First-principles data

With r²SCAN+U, we obtain for MoNi3O6 (R3) a volume of 10.2 Å³ per atom.

With r²SCAN+rVV10, we obtain for CoY2Se2F4 (R3m) a volume of 15.9 Å³ per atom.

With DFT-r2SCAN, we obtain for CdRu3W3 (Cm) a volume of 15.7 Å³ per atom.

Calculations on NiTeSe5 (P1) with r²SCAN+rVV10 yield a volume of 25.0 Å³ per atom.